Computed values

BaLa4Sb5 in Immm
functional: r2SCAN+rVV10
formation energy: -1.4 eV per atom

tetragonal IrRhSrGe₂ in I4̄m2, #119
functional: DFT (r2SCAN)
formation energy: -0.8 eV per atom

monoclinic SrBaSb₂As₂ in Pm, #6
functional: r2SCAN+rVV10
formation energy: -0.9 eV per atom

MnPd7P2 in I4/mmm
functional: DFT (r2SCAN)
formation energy: -0.5 eV per atom

SrIn3Ga2 in Immm
functional: DFT (r2SCAN)
formation energy: -0.3 eV per atom

monoclinic Sn₃Ta₂Ti₄C₃ in C2/c, #15
functional: DFT (r2SCAN)
formation energy: -0.7 eV per atom

tetragonal AlGa₄Ir₅ in P4/mmm, #123
functional: DFT (r2SCAN)
formation energy: -0.5 eV per atom

monoclinic IrRh₂K₃O₆ in C2/m, #12
functional: DFT (r2SCAN)
formation energy: -1.2 eV per atom

monoclinic TiRb₂HF₇ in P2₁/m, #11
functional: DFT (r2SCAN)
formation energy: -3.2 eV per atom

orthorhombic SnCuK₂Cl₅ in Cmc2₁, #36
functional: r2SCAN+rVV10
formation energy: -1.6 eV per atom

cubic RuMgNd₄ in F4̄3m, #216
functional: DFT (r2SCAN)
formation energy: -0.2 eV per atom

monoclinic Ga₃ZnY₃ in C2/m, #12
functional: DFT (r2SCAN)
formation energy: -0.7 eV per atom